Computed values

PET-OMAD-S (machine-learned potential) predicts that Ti2HfTa2Si5 in R3m, #160 has a Voigt–Reuss–Hill shear modulus of 46.26 GPa, an aggregate Young's modulus Y (VRH) of 124.3 GPa, an elastic stiffness c11 of 199.8 GPa, an elastic stiffness c12 of 82.11 GPa, an elastic stiffness c13 of 120.5 GPa and an elastic stiffness c33 of 147.9 GPa. PET-OMat-S (machine-learned potential) gives WMoO6 in P4/mmm a Voigt–Reuss–Hill shear modulus of 127.3 GPa, an aggregate Young's modulus Y (VRH) of 316.8 GPa, an elastic stiffness c11 of 561.9 GPa, an elastic stiffness c12 of 29.43 GPa, an elastic stiffness c13 of 28.07 GPa and an elastic stiffness c33 of 561.5 GPa. AM05 predicts that wurtzite InAs in P63mc (remark: doubtful) has a Voigt–Reuss–Hill shear modulus of 24.65 GPa, an aggregate Young's modulus Y (VRH) of 64.15 GPa, an elastic stiffness c11 of 89.23 GPa, an elastic stiffness c12 of 42.84 GPa, an elastic stiffness c13 of 28.88 GPa and an elastic stiffness c33 of 104.7 GPa. Experimentally, InAs (F-43m) has a shear modulus of 28 GPa and a Young's modulus of 74 GPa. PET-OMat-S (machine-learned potential) gives PbGe9 in Imm2, #44 a Voigt–Reuss–Hill shear modulus of 33.78 GPa, an aggregate Young's modulus Y (VRH) of 82.90 GPa, a ν_VRH of 0.227, a polycrystalline longitudinal sound velocity of 4.146 km/s, an isotropic aggregate V_S of 2.464 km/s and a Debye temperature Θ_D from the average sound velocity of 275.3 K.